a-InGaZnO4, Ga atom (neighbours O at 1.77, 1.83 and 1.88 Å; nearest metal In at 2.85 Å; 2.5 Å from the defect) at an O vacancy holding one H (charge 0; as H on metal; the missing O was bonded to 1 In, 1 Ga and 2 Zn; nearest metals Zn at 2.0 Å, Zn at 2.0 Å, Ga at 2.5 Å, In at 2.6 Å and Ga at 3.3 Å)
functional: DFT (r2SCAN)
remark: not checked against measurements; a learned potential made the glass; this method's Ga and In couplings were 30 to 70% too small in two measured radicals; the isotropic part lacks core polarization; this form is never the stable one in HSE06
isotropic ⁶⁹Ga hyperfine coupling: 402 MHz
principal ⁶⁹Ga hyperfine value (smallest in size): 361 MHz
principal ⁶⁹Ga hyperfine value (middle in size): 365 MHz
principal ⁶⁹Ga hyperfine value (largest in size): 481 MHz

the reaction Al(CH3CH(CH2)CH3)Br* → Al(CH3CH(CH2)CH3)* + Br* on Al-terminated D023-ZrAl3(110)
functional: optB88-vdW//rev-vdW-DF2
remark: this method puts whole depositions too far uphill
reaction energy (each species adsorbed separately): 0.02 eV

cubic yttrium(III) oxide, Sc-vacancy pair (ScY–VY), at the energy minimum of the migration path
functional: DFT (PBEsol)
remark: a rival form or path lies close; not checked against measurements
relaxation volume (charge -3, Fermi level at the valence band top): 5.5 Å³
relaxation volume (charge -3, Fermi level at the conduction band bottom): -6.7 Å³

tetragonal niobium phosphide (space group I4_1md), NbAs prototype, [001] tensile loading, all other stresses zero
functional: DFT (r2SCAN)
true tensile stress (at 15% tensile strain): 24.7 GPa
true tensile stress (at 17.5% tensile strain): 27.6 GPa
true tensile stress (at 20% tensile strain): 30.2 GPa
true tensile stress (at 22.5% tensile strain): 32.4 GPa
true tensile stress (at 25% tensile strain): 34.2 GPa
true tensile stress (at 27.5% tensile strain): 35.5 GPa

conversion of the ring species cyclo[C(CH2CH3)(SiI3)CHCHCHCH]* to cyclo[C(CH2CH3)(SiI2)CHCHCHCH]* with release of I* onto Co/Si-terminated CoSi2(110)
functional: RPBE//rev-vdW-DF2
remark: further bonds break past the saddle
energy of the transition state relative to the gas-phase reactant: 0.52 eV

transition state of the gas-phase ligand exchange Cu(dmap)2 + Al(CH3)2Cl → Cu(dmap)Cl + Al(dmap)(CH3)2, doublet path; dmap: 1-dimethylamino-2-propoxide
functional: ωB97X-D3(BJ)
magnitude of the imaginary frequency: 108 cm-1
Cu-C distance (additional bond between the two reactants): 2.39 Å
Cu-C Mayer bond order (additional bond between the two reactants): 0.33
total Hirshfeld charge on the first reactant's atoms: 0.32 e
net spin population on the first reactant's atoms: 0.95

aluminum nitride, Sc-Ti pair (ScAl–TiAl), charge 0, spin 1/2, about Cs symmetry, nucleus: Ti with 4 N at 1.96 to 2.04 Å, part of the defect and with the most spin
functional: r2SCAN on HSE06 geometries
remark: transition-metal guests' couplings missed their lab check; the orbital term is left out, and may be large; in a test radical the isotropic part was over 25% off the all-electron value
axial ⁴⁷Ti hyperfine coupling b (A∥ = a + 2b): 12.0 MHz

Ga dangling bond back-bonded to three N atoms near the interface of SiO2 on the polar faces of GaN, 0.7 Å into the GaN from interface 1, the Ga face, (0001), of GaN against SiO2, total charge 0, reaction: among the atoms of Ga• + H2S, a step that breaks Ga-O, Ga-O and S-H and forms Ga-H and Ga-S
functional: RPBE
remark: one path at one site in one model; not checked against measurements
reaction energy (final less initial state): -1.03 eV

gaseous RuH(hfac)(CO)2, name: dicarbonyl(hexafluoroacetylacetonato)hydridoruthenium
functional: ωB97M-V//ωB97X-D3(BJ)
Ru 4d share of the orbital emptied by vertical ionization: 52 %
O 2p share of the orbital emptied by vertical ionization: 26 %
C 2p share of the orbital emptied by vertical ionization: 19 %
root-mean-square radius of the orbital emptied by vertical ionization: 2.0 Å

hexagonal tantalum mononitride (space group P-6m2), one excess Ga atom, on a N site, having kicked out the N atom
functional: DFT (r2SCAN)
Bader charge of Ga: -0.43 e
magnetic moment of Ga: 0 μB
relaxation volume: 22.7 Å³
shortest Ga-N distance: 1.86 Å
shortest Ga-Ta distance: 2.38 Å

pristine TiN(100), ordered monolayer of the alcohol C4H10O (R-OH → RO* + ½ H2, R = butyl), 3.2 × 10¹⁴ molecules/cm², 2 per cell
functional: rev-vdW-DF2
remark: this kind of calculation missed its lab check; such tilts were far too large
mean tilt of the tails from the surface normal: 81 degrees

C_i near the a-Al2O3/a-InGaZn4O7 interface, in Al2O3 (amorphous), d = 2.0 Å from interface 2, bonded neighbours 1 Al + 2 O and 2 Al + 1 O in charge states +2 and 0, respectively
functional: HISS
remark: one site in one model; a metastable level in HSE06; not converged with the cell's size; the same calculation in HSE06 missed its lab check
transition level above valence band of amorphous InGaZn4O7 (+1/0): 3.18 eV